Computed values

PBE0-D3(BJ)//ωB97X-D3(BJ) run on the gas-phase protolysis NbH3Cp2 + HI → NbH2Cp2I + H2 (remark: the same calculation in ωB97M-V missed its lab check on transition metals' reaction enthalpies) finished: enthalpy of reaction at 298 K = -96.2 kJ/mol
CCSD(T)//ωB97X-D3(BJ) run on the gas-phase ligand exchange SnCl2 + SiH2I2 → SnClI + SiH2ClI (remark: not checked against measurements) finished: enthalpy of reaction at 298 K = -26.9 kJ/mol
r²SCAN-D4//ωB97X-D3(BJ) run on gas-phase ligand exchange PtH2(MeCp)(CH3) + AlH3 → PtH3(MeCp) + AlH2(CH3) (remark: not checked against measurements) finished: enthalpy of reaction at 298 K = -69.2 kJ/mol
PBE0-D3(BJ)//ωB97X-D3(BJ) run on gas-phase protolysis SiH(N(CH3)2)3 + N2H4 → SiH(N(CH3)2)2(NHNH2) + HN(CH3)2 finished: enthalpy of reaction at 298 K = 2.5 kJ/mol
ωB97M-V//ωB97X-D3(BJ) run on bimolecular gas-phase exchange SiH2I2 + BCl3 → SiHClI2 + BHCl2 (remark: not checked against measurements) finished: enthalpy of reaction at 298 K = -15.1 kJ/mol, Gibbs free energy of the products relative to the reactants at 100 °C and 1 bar = -20.4 kJ/mol, Gibbs free energy of the products relative to the reactants at 200 °C and 1 bar = -21.7 kJ/mol, Gibbs free energy of the products relative to the reactants at 300 °C and 1 bar = -22.9 kJ/mol, Gibbs free energy of the products relative to the reactants at 400 °C and 1 bar = -24.0 kJ/mol
PW6B95-D3(BJ)//ωB97X-D3(BJ) run on homogeneous gas reaction in which NiCl2 oxidatively adds SiH2Cl2 to afford Ni(SiH2Cl)Cl3 (remark: the same calculation in ωB97M-V missed its lab check on transition metals' reaction enthalpies; a species has a lower, rearranged form; an atom bridges the metal and another atom in the product; a species is a high-lying quintet, not what would really form) finished: enthalpy of reaction at 298 K = 309.0 kJ/mol
r²SCAN-D4//ωB97X-D3(BJ) run on gas-phase abstraction Sc(Me-amd)Cp2 + CH3 → Sc(CH3NC(CH3)NCH2)Cp2 + CH4, Me-amd: N,N'-dimethylacetamidinate (remark: the same calculation in ωB97M-V missed its lab check on transition metals' reaction enthalpies) finished: enthalpy of reaction at 298 K = -84.0 kJ/mol
ωB97M-V//ωB97X-D3(BJ) run on gas-phase ligand exchange Nb((CH3)3CN)(N(CH3)2)3 + Zn(C2H5)2 → Nb((CH3)3CN)(N(CH3)2)2(C2H5) + Zn(N(CH3)2)(C2H5) (remark: not checked against measurements) finished: enthalpy of reaction at 298 K = 60.7 kJ/mol, Gibbs free energy of the products relative to the reactants at 100 °C and 1 bar = 50.2 kJ/mol, Gibbs free energy of the products relative to the reactants at 200 °C and 1 bar = 47.8 kJ/mol, Gibbs free energy of the products relative to the reactants at 300 °C and 1 bar = 45.4 kJ/mol, Gibbs free energy of the products relative to the reactants at 400 °C and 1 bar = 43.0 kJ/mol